First-principles data

1. O-bound tris(dimethylamido)molybdenum fragment from the reaction of Mo(NMe2)4 with surface O-H (byproduct HNMe2) on amorphous Al2O3 having 7.2 OH per nm², reaction Mo(NMe2)3* + H2 → MoH(NMe2)2* + HNMe2, in-plane cell area 1.11 nm², pressure of the gas 10 Pa: transition-state theory on r2SCAN+rVV10 (remark: not checked against measurements; one patch of a glass that a learned potential made; the path was followed in a higher electronic state; the precursor's own reaction is doubtful; the slab has a lower form) Arrhenius activation energy of the gaseous product's desorption step, 250 °C 1.42 eV, log10 A (s⁻¹) for desorption of the gaseous product at 250 °C 18.4, base-10 logarithm of the product desorption rate constant in s⁻¹ at 250 °C 4.7